Within DFT-PBEsol, a Pt-for-In substitution in wolframite InNbO$_4$ (on 1 of 8 sublattice sites) is found to have a substitution energy E$_{sub}$ of 4.35 eV.
A Se-for-Ru substitution in B20 RuGe in P2$_1$3 (on 1 of 16 sublattice sites) was studied in DFT-r2SCAN, where its substitution energy E$_{sub}$ equals 3.15 eV.
The (110) surface of SrPbSe2 in P4/mmm (12.3 Å film) was studied in DFT (LDA), where its IP equals 4.55 eV.
Within SOGGA, an Ag-for-Au substitution (4-fold site) in La$_2$IrAu$_3$Al$_4$ in C222 (on 1 of 9 sublattice sites) is found to have a substitution energy E$_{sub}$ of 0.78 eV.